Computed values

crystal & system & functional & remark & ²H quadrupolar coupling constant (C_Q) [MHz] & asymmetry parameter η of the electric field gradient tensor \\
\hline
amorphous InGaZnO$_4$ with a low mass density of 4.75 g cm⁻³ & H atom (of a hydroxyl; nearest O at 1.002 and 1.59 Å; its O has Ga at 1.88 Å (which has 4 O), In at 2.14 Å (5 O)) at interstitial H (charge -1; as a hydroxyl; nearest metals Ga at 2.4 Å, Zn at 2.7 Å, In at 2.7 Å, In at 2.9 Å and Ga at 2.9 Å) & DFT (r2SCAN) & such values missed their lab check, which had only other elements; a learned potential made the glass; it may ionize in a larger cell; metals trap two of the electrons, and in HSE06 such forms are almost never as stable as charge +1 & 0.184 & 0.13 \\